First-principles data

crystal & symmetry & theory & remark & D(E) averaged from about 0.2 eV below to about 0.2 eV above E_F [states/eV per atom] & mean Fermi velocity ⟨v_F⟩ [10⁵ m/s] & spin polarization P close to the Fermi level [%] & maximum local spin moment [Bohr magnetons] \\
\hline
tetragonal MoMnIr₂ & P4/mmm, No. 123 & r2SCAN & doubtful & 0.680 & 4.539 & -9.69 & 2.989 \\